Simulation summary

SevenNet-l3i5 (machine-learned potential) run on HfLa2MgO6 (space group #146) finished: lowest q = 0 optical phonon frequency ν_opt (minus sign if imaginary) = 53.44 cm^-1
PBEsol run on Al3Lu9SO2 (space group #164) finished: lowest q = 0 optical phonon frequency ν_opt (minus sign if imaginary) = 35.00 cm^-1
PET-OMat-S (machine-learned potential) run on Pb2Sn2MgSe5 (space group R3m) finished: lowest q = 0 optical phonon frequency ν_opt (minus sign if imaginary) = 31.27 cm^-1
MACE-MPA-0 (machine-learned potential) run on TlBaO6I (space group #149) finished: lowest q = 0 optical phonon frequency ν_opt (minus sign if imaginary) = 56.65 cm^-1
PBEsol run on Au6In2Sn (space group C2/m) finished: lowest q = 0 optical phonon frequency ν_opt (minus sign if imaginary) = 14.44 cm^-1
PBEsol run on β-quartz silicon(IV) oxide finished: lowest q = 0 optical phonon frequency ν_opt (minus sign if imaginary) = -64.22 cm^-1, average high-frequency dielectric constant = 2.382, n_avg (long-wavelength limit, mean over directions) = 1.543, ne − no = 0.006 [measured: refractive index = 1.54 (high (β) quartz, at 589 nm, mean over directions, high-temperature form), size of the birefringence = 0.007 (β-quartz (high temperature), high-temperature phase); SiO2 (phase not stated): electronic permittivity = 2.3 (from n squared)]
MACE-MPA-0 (machine-learned potential) run on Mg2Au2Ca3Sb4 (space group #164) finished: lowest q = 0 optical phonon frequency ν_opt (minus sign if imaginary) = 20.33 cm^-1
PET-OMat-S (machine-learned potential) run on Cd2LaNi (space group Cmcm) finished: lowest q = 0 optical phonon frequency ν_opt (minus sign if imaginary) = 72.99 cm^-1